NH3-promoted cleavage of the Si-O bond of Si(OH)3-OPO(OH)2 by water in aqueous solution (cluster model of phosphosilicate glass), 3 extra explicit H2O, [etchant] = 1 M, associative pathway
functional: r2SCAN-D4/SMD//B3LYP-D4
remark: this method missed its lab check; in ωB97M-V/SMD it lies below a neighboring minimum, so is no barrier from that side
Gibbs free energy of TS2 (Si–O bond cleavage) relative to the separated reactants at 25 °C: -26.6 kJ/mol

aqueous Si(OH)F2-OSiH3 + HF reaction (Si–O cleavage, SiO2 cluster model), 6 extra explicit H2O, [etchant] = 1 M, associative pathway
functional: ωB97M-V/C-PCM//B3LYP-D4
remark: this method missed its lab check; in ωB97M-V/SMD it lies below a neighboring minimum, so is no barrier from that side
Gibbs energy ΔG of transition state 2 (transfer of hydrogen) relative to the infinitely separated reactants at 25 °C: 34.8 kJ/mol

HCl-induced Zr–N bond rupture in the oxidized zirconium nitride surface model Zr(OH)3-NHZr(OH)3 under aqueous conditions, 1 M pre-complexed etchant, +3 explicit H2O, new metal-ligand bond forms first
functional: ωB97M-V/SMD//B3LYP-D4
remark: this method missed its lab check; includes the metal's uptake of water; the metal may hold too few waters; forms with a further bridge, which can be much lower, were left out
Gibbs free energy of TS2 (Zr–N bond cleavage) relative to the separated reactants at 25 °C: -144.7 kJ/mol

the aqueous cleavage of the Si-N bond of SiF3-NHCH3 (a cluster model of SiCN) by water, 3 further explicit waters, in pure water, associative path
functional: ωB97M-V/SMD//B3LYP-D4
remark: this method missed its lab check; a structure keeps a stray imaginary mode
Gibbs energy ΔG of transition state 2 (transfer of hydrogen) relative to the infinitely separated reactants at 25 °C: 18.5 kJ/mol

the aqueous cleavage of the Si-Si bond of SiH3-SiH3 (a cluster model of silicon) by OH⁻, 2 further explicit waters, etchant at 1 mol/L, associative path
functional: DLPNO-CCSD(T)/CBS//B3LYP-D4 plus ωB97M-V/SMD solvation
remark: this method missed its lab check; in ωB97M-V/SMD it lies below a neighboring minimum, so is no barrier from that side
ΔG(TS2, Si–Si cleavage) vs. separated reactants at 25 °C: 30.1 kJ/mol

aqueous cleavage of the Ti-N bond of Ti(OOH)(OH)2-NHTi(OH)3 (a cluster model of titanium nitride in peroxide) by H2O2 (keeping its O-O bond), 3 additional explicit H₂O, etchant at 1 mol L⁻¹, path starting with binding of the new group at the metal center
functional: LC-ωPBE-D3(BJ)/SMD//B3LYP-D4
remark: this method missed its lab check; in ωB97M-V/SMD it lies below a neighboring minimum, so is no barrier from that side; includes the metal's uptake of water; the metal may hold too few waters; forms with a further bridge, which can be much lower, were left out
Gibbs energy ΔG of transition state 2 (transfer of hydrogen) relative to the infinitely separated reactants at 25 °C: 2.4 kJ/mol

the aqueous cleavage of the Si-O bond of SiH(GeH3)2-OH (a cluster model of SiGe) by F⁻, 3 further explicit waters, etchant at 1 mol/L, associative path
functional: PBE0-D3(BJ)/SMD//B3LYP-D4
remark: this method missed its lab check; in ωB97M-V/SMD it lies below a neighboring minimum, so is no barrier from that side
Gibbs free energy of TS2 (Si–O bond cleavage with 2 H transfers) relative to the separated reactants at 25 °C: 86.5 kJ/mol

cleavage of the Si(OH)2-Si backbond by NH2O⁻ in water on an edge of the H-capped Si10 cage model of Si(100), 3 extra explicit H2O, [etchant] = 1 M, associative pathway
functional: PBE0-D3(BJ)/SMD//B3LYP-D4
remark: this method missed its lab check; in ωB97M-V/SMD it lies below a neighboring minimum, so is no barrier from that side
ΔG(TS2, Si–Si cleavage) vs. separated reactants at 25 °C: -7.6 kJ/mol

hydrolysis of the Si–F bond in Si(SiH3)3–F (a cluster model of halogen-etched silicon) in aqueous solution, associative pathway in pure water, 4 extra explicit H2O
functional: r2SCAN-D4/SMD//B3LYP-D4
remark: this method missed its lab check; in ωB97M-V/SMD it lies below a neighboring minimum, so is no barrier from that side
Gibbs energy ΔG of transition state 2 (transfer of hydrogen) relative to the infinitely separated reactants at 25 °C: 58.1 kJ/mol
TS3 free energy relative to infinitely separated reactants (Si–F scission with 3 H transfers, T = 25 °C): 64.3 kJ/mol

NH3-promoted hydrolytic Si-H bond rupture in the SiH(GeH3)2-H cluster of SiGe in water, 3 extra explicit H2O, [etchant] = 1 M, associative pathway
functional: r2SCAN-D4/SMD//B3LYP-D4
remark: this method missed its lab check; no saddle was found, so a constrained structure stands in for it
Gibbs free energy of TS2 (Si–H bond cleavage) relative to the separated reactants at 25 °C: 93.4 kJ/mol

the aqueous oxidation of the Ga-As bond of Ga(OH)2(H2O)-AsH2 (a cluster model of GaAs) by H2O2 with H3O⁺, 3 further explicit waters, etchant at 1 mol/L, its parts already together, multistep oxidation
functional: ωB97M-V/SMD//B3LYP-D4
remark: this method missed its lab check; probably too high, as this functional overestimates saddles with a long O-O bond; includes the metal's uptake of water; the metal may hold too few waters
Gibbs energy of the second transition state relative to the separated reactants (Ga-O forms, As-O forms, Ga-As breaks, O-O breaks and 2 H transfers, 25 °C): 70.7 kJ/mol

the aqueous cleavage of the Si-O bond of Si(OH)3-OC(O)CH3 (a cluster model of deposited SiO2) by water, 3 further explicit waters, in pure water, associative path
functional: ωB97M-V/SMD//B3LYP-D4
remark: this method missed its lab check; no saddle was found, so a constrained structure stands in for it
G(TS2) − G(separated reactants) for Si–O bond breaking with H transfer at 25 °C: 46.6 kJ/mol

the aqueous cleavage of the Si-Si bond of Si(SiH3)2(OH)-SiH3 (a cluster model of silicon) by water, 6 further explicit waters, in pure water, associative path
functional: PBE0-D3(BJ)/SMD//B3LYP-D4
remark: this method missed its lab check
Gibbs energy ΔG of transition state 2 (transfer of hydrogen) relative to the infinitely separated reactants at 25 °C: 87.7 kJ/mol

Si-Si scission by OH⁻(aq) (Si model cluster: SiH(SiH3)2-SiH3), 3 extra explicit H2O, [etchant] = 1 M, associative pathway
functional: PBE0-D3(BJ)/SMD//B3LYP-D4
remark: this method missed its lab check
ΔG(TS2, Si–Si cleavage) vs. separated reactants at 25 °C: 61.0 kJ/mol

aqueous H2O2/HCl oxidation of the edge Si(OH)2-Si bond on an H-terminated Si10 cage representing Si(100), 3 more explicit waters, c(etchant) = 1 mol/L, etchant preassembled, oxidation in multiple steps
functional: ωB97M-V/SMD//B3LYP-D4
remark: this method missed its lab check; in ωB97M-V/SMD it lies below a neighboring minimum, so is no barrier from that side
Gibbs energy ΔG of transition state 2 (transfer of hydrogen) relative to the infinitely separated reactants at 25 °C: 54.5 kJ/mol

cleavage of the Zn–O bond in the Zn(OH)(H2O)2–OZn(OH)(H2O)2 cluster (a model of In, Ga, Zn or Sn oxide, e.g. IGZO or ITO) by aqueous H2PO4⁻, 3 additional explicit H₂O, etchant at 1 mol L⁻¹, path starting with binding of the new group at the metal center
functional: ωB97M-V/SMD//B3LYP-D4
remark: this method missed its lab check; in ωB97M-V/SMD it lies below a neighboring minimum, so is no barrier from that side; includes the metal's uptake of water; the metal may hold too few waters; forms with a further bridge, which can be much lower, were left out
Gibbs energy ΔG of transition state 2 (transfer of hydrogen) relative to the infinitely separated reactants at 25 °C: -35.1 kJ/mol